First-principles data

Crystal & Symmetry & System & Functional & Remark & Result \\
\hline
MnCu3 & Pm-3m & Al at infinite dilution & r²SCAN & it replaces Mn & E_sol at the solubility limit -0.18 eV; solute relaxation volume -1.5 Å³ per solute atom \\
SrMn2Sb2 & P-3m1 & neutral Sr vacancy, Sr-rich & r2SCAN+rVV10 & - & formation energy before relaxation 3.64 eV; ΔM_tot 0.0 μ_B \\
Sr2ZnAsN & P21/m & (1 0 0) surface plane, SrN-terminated, with Sr beneath, from the bulk band edges & HSE06 & - & ionization potential 2.51 eV \\
orthorhombic tungsten diphosphide & - & (0 2 1) surface plane, terminated by half a plane of P, with P and P beneath & r²SCAN & - & WF 5.54 eV \\
monoclinic ZrO2 & P21/c & Ta on Zr's site & r2SCAN with HSE06 band edges & further charges may be stable & (0/+1) CTL below the CBM 0.90 eV \\
YAlTeO6 & P-31c & Mg_{Y} & r2SCAN with HSE06 band edges & further charges may be stable & number of unpaired electrons (q = 0) 1; number of unpaired electrons (q = -1) 0.00 \\
La2Zr2O7 & C2/m & Cl on O's site, site 2c at 0 0 0.5, in the growth that favours it most & r2SCAN with HSE06 band edges & - & E_form (E_F at midgap) -0.11 eV \\
La6FeGe2S14 & P3 & (10-10) surface plane, terminated by half a plane of Fe, with S beneath, from the bulk band edges & r²SCAN & - & EA 3.58 eV \\